{"formula": "orthorhombic PdSr2Ge3", "sg": "Fmmm, #69", "case": "(012) surface", "xc": "DFT-r2SCAN", "specific surface energy [J/m²]": 0.8}
{"formula": "triclinic NiGa7B8F32", "sg": "P1, #1", "case": "(001) surface", "xc": "DFT-r2SCAN", "remark": "perhaps lowered by a distortion", "specific surface energy [J/m²]": 0.1}
{"formula": "rhombohedral InS", "sg": "R3m, #160", "case": "(10-17) surface", "xc": "r2SCAN+rVV10", "remark": "may be polar", "specific surface energy [J/m²]": 0.6}
{"formula": "antiperovskite AlLa3N", "case": "(100) surface", "xc": "r2SCAN+rVV10", "specific surface energy [J/m²]": 1.0}
{"formula": "tetragonal HgPd3", "sg": "I4/mmm, #139", "case": "(112) surface", "xc": "DFT-r2SCAN", "specific surface energy [J/m²]": 1.2}
{"formula": "tetragonal Nb3Sb2Te5", "sg": "P42/mnm, #136", "case": "(111) surface", "xc": "DFT-r2SCAN", "specific surface energy [J/m²]": 0.9}
{"formula": "monoclinic AlSb15Br48", "sg": "Cm, #8", "case": "(13-1) surface", "xc": "r2SCAN+rVV10", "specific surface energy [J/m²]": 0.2}
{"formula": "orthorhombic TiZr2N", "sg": "Immm, #71", "case": "(001) surface", "xc": "DFT-PBEsol", "specific surface energy [J/m²]": 1.9}